Simulation summary

According to r2SCAN+rVV10//rev-vdW-DF2, the reaction Ta(CH3)3* → Ta(CH3)2* + CH3* on Al-terminated Al3Ta(110) (remark: this method puts whole depositions too far uphill) has a surface reaction energy ΔE, each adsorbate in its own cell of 0.26 eV.
According to DFT-HSE06, NbSiAs (#129) (at the r2SCAN equilibrium geometry) has a Fermi velocity averaged over the Fermi surface of 5.18 ×10⁵ m/s.
According to r2SCAN+rVV10//rev-vdW-DF2, the surface reaction CH2CHCH_ads → C2H2_ads + CH2_ads over Cu(111) (remark: not checked against measurements) has a surface reaction energy ΔE, each adsorbate in its own cell of 0.86 eV.
According to DFT (LDA), tetragonal (P42/nmc) ZrO2 with Gd on 18.8% of the cation sites and compensating vacancies on 4.69% of the O sites (stress-free, one quasi-random Zr26Gd6O61 cell) (remark: not checked against measurements; the tetragonal cell is distorted, and is tetragonal only on average; nearer to cubic than to tetragonal) has a mean high-frequency relative permittivity of 5.34.
At the transition-state theory on rev-vdW-DF2 on r2SCAN+rVV10 geometries level, one HF molecule in amorphous carbon-doped silicon oxide (SiCOH) with a methyl/Si molar ratio of one third (represented by Si30C10O55H30) (remark: not checked against measurements; the glass is a bond-switching model; uncertain by an order of magnitude or more; a real film may be far more permeable; in some cells a lower path may be missing, or the gas only turns or shifts at the saddle) shows a log10 P (P in mol m⁻¹ s⁻¹ Pa⁻¹, dilute gas, 200 °C, median of 5 cells) of -12.9 and a log10 P (P in mol m⁻¹ s⁻¹ Pa⁻¹, dilute gas, 400 °C, median of 5 cells) of -13.0.
According to r2SCAN molecular dynamics, one impact of a neutral 25 eV Ar atom on dimerized Si(100) (2×1) with a single Br chemisorbed on every dimer atom (incident along the normal, aimed at a point 0.1 Å from the highest Si atom, on a line that passes 0.77 Å from Br 2.1 Å above the top and 0.10 Å from Si at the top, slab at 0 K, depths below the host's highest atom, negative above it) (remark: one trajectory, not a mean) has an increase in potential energy at t = 1.2 fs of -0.01 eV, an increase in potential energy at t = 7.1 fs of 0.04 eV, an increase in potential energy at t = 13 fs of 0.73 eV, an increase in potential energy at t = 19.2 fs of 5.05 eV, an increase in potential energy at t = 26.9 fs of 14.56 eV and an increase in potential energy at t = 28.7 fs of 13.59 eV.
At the r2SCAN+rVV10 on rescaled r2SCAN geometries level, C bound to the Al vacancy in gold dialuminide (#225) (remark: not checked against measurements) shows a common logarithm of the vacancy content per matrix atom that puts half of the C in C–vacancy complexes at 100 °C of -20.6, a common logarithm of the vacancy content per matrix atom that puts half of the C in C–vacancy complexes at 400 °C of -11.9 and a common logarithm of the vacancy content per matrix atom that puts half of the C in C–vacancy complexes at 800 °C of -7.8.
According to r2SCAN+rVV10//rev-vdW-DF2, Mo(CH2CHCHCH2)2(CH2CHCCH2) on the (110) surface of molybdenum (remark: the same calculation in rev-vdW-DF2 missed its lab check) has a formation energy relative to Mo(s), CH4(g) and H2(g) of 8.64 eV.
At the RPBE + dilute-defect thermodynamics with r2SCAN vibrations level, Pd vacancy in PdAl (P213) (remark: the same calculation in r2SCAN missed its lab check on diffusion in compounds) shows a log10 of the equilibrium defect site fraction (per lattice site) at 400 °C, on-stoichiometry of -10.5, a base-10 logarithm of the equilibrium number of defects per lattice site at 400 °C in off-stoichiometric material with 0.2 at.% excess aluminum of -6.9 and a base-10 logarithm of the equilibrium number of defects per lattice site at 400 °C in off-stoichiometric material with 0.2 at.% excess palladium of -14.1.
According to r2SCAN-D4//ωB97X-D3(BJ), the gas-phase dissociative electron attachment e⁻ + TaCl4(dmp) → TaCl3(dmp) + Cl⁻ (dmp: 3-dimethylaminopropyl) (remark: not checked against measurements) has a thermochemical threshold at 0 K of 0.40 eV.
According to HSE06 on r2SCAN+rVV10 geometries, Hf0.5Zr0.5O2:Mg (Pca2₁, 3.12% cation-site substitution, 1.56% of O sites vacant for charge balance) (coherent with the (111) plane of the polar phase at +3% biaxial strain, in its own most stable orientation, one SQS supercell (Zr16Hf15MgO63)) (remark: not checked against measurements) has a theoretical band gap (counting any defect levels) of 5.27 eV.
According to LC-ωPBE-D3(BJ)/SMD//B3LYP-D4, the aqueous cleavage of the Si-O bond of Si(OH)F2-OSiH3 (a cluster model of SiO2) by HF2⁻ with NH4⁺ (3 further explicit waters, etchant at 1 mol/L, its parts already together, associative path) (remark: this method missed its lab check) has a ΔG of adduct intermediate IM4 with respect to the separate reactants at 25 °C of 7.1 kJ mol⁻¹, a free energy of TS5 (Si-O bond breaking) at 25 °C with respect to the separated reactants of 12.1 kJ mol⁻¹ and a ΔG(separated reactants → product complex) at 25 °C of -5.8 kJ mol⁻¹.
According to transition-state theory on r2SCAN+rVV10 (no better than guessing on published processes), the initial uptake of bis(cyclopentadienyl)dimethylhafnium after the inhibitor 3-hexyne (100 Pa; a layer with a one-molecule gap in each cell wherever it stays) on bare W(110) versus amorphous Si3N4 with 4.3 NH2 and 4.3 NH per nm² (precursor at 10 Pa) (remark: this method missed its lab check on sticking probabilities; first steps on ideal surfaces, not a film's selectivity; one patch of a glass that a learned potential made; the limits are for a further step that takes 1 s or no time; the slab has a lower form; this approach missed its lab check on selectivity; uptake on W(110) is rough) has a lower bound on the uptake rate on W(110) relative to that on Si3N4 at 350 °C, as log10 of -14.9 and an upper limit of log10(R_W(110)/R_Si3N4) for uptake at 350 °C of -13.9.
According to PBEsol ΔSCF on r2SCAN+rVV10 geometries, a C atom (bonded to 4 C) of intact adsorbed dicobalt hexacarbonyl tert-butylacetylene on Ir(111), with a quarter layer of O in fcc hollows (2×2) (coverage 0.98 per nm²) (remark: not checked against measurements; at best metastable, as a reacted form is lower) has a core-level C 1s binding-energy shift (relative to C bonded to 4 C in gaseous CCTBA, after adding the adsorbate-free surface's work function) of -0.49 eV.
At the r2SCAN-D4//ωB97X-D3(BJ) level, the gas-phase dissociative electron attachment e⁻ + GaMe(nPr) → Ga(nPr) + CH3⁻ (remark: not checked against measurements) shows a thermochemical threshold at 0 K of 1.62 eV.
According to PBE0-D3(BJ)//ωB97X-D3(BJ), the InF2⁻ + NH2 channel of dissociative attachment to InF2(NH2) in the gas phase (remark: not checked against measurements) has a thermochemical threshold at 0 K of -0.31 eV.